First-principles data

1. cubic ScF₃ [Pm3̄m, #221]: r2SCAN0 (remark: of the electrons alone, at long wavelengths) refraction index 1.40, birefringence Δn 0.000; vs measured: refractive index 1.401 (at 589 nm)